Simulation summary

La3ZrBi2Sb3 in P63/mcm (wavelength: 633, thickness: 10) was studied in r2SCAN+rVV10, where its b* (yellowness/blueness) equals 0.00, its CIE 1976 a,b chroma equals 2, its solar absorptance of a flat surface equals 49 %, its light transmittance τ_v of a layer of thickness 10 nm under daylight illumination equals 24 %, its hyperbolic bandwidth equals 0.00 eV and its reflectance difference between polarizations at 633 nm equals 4 points.

Ca2CuMgSb4 in P-4m2, #115 (wavelength: 633, thickness: 10) was studied in PBEsol, where its b* (yellowness/blueness) equals -8, its CIE 1976 a,b chroma equals 12, its solar absorptance of a flat surface equals 45 %, its light transmittance τ_v of a layer of thickness 10 nm under daylight illumination equals 44 %, its hyperbolic bandwidth equals 0.64 eV and its reflectance difference between polarizations at 633 nm equals 1 points.

Within PBEsol, CHf2N3Zr2 in R-3m, #166 (wavelength: 800, thickness: 10) is found to have a b* (yellowness/blueness) of 43, a CIE 1976 a,b chroma of 43, a solar absorptance of a flat surface of 26 %, a light transmittance τ_v of a layer of thickness 10 nm under daylight illumination of 69 %, a hyperbolic bandwidth of 0.00 eV and a reflectance difference between polarizations at 800 nm of 3 points.

Hf4CN2S2 in P-3m1 (wavelength: 633, thickness: 10) was studied in PBEsol, where its b* (yellowness/blueness) equals 11, its CIE 1976 a,b chroma equals 14, its solar absorptance of a flat surface equals 47 %, its light transmittance τ_v of a layer of thickness 10 nm under daylight illumination equals 56 %, its hyperbolic bandwidth equals 0.60 eV and its reflectance difference between polarizations at 633 nm equals 23 points.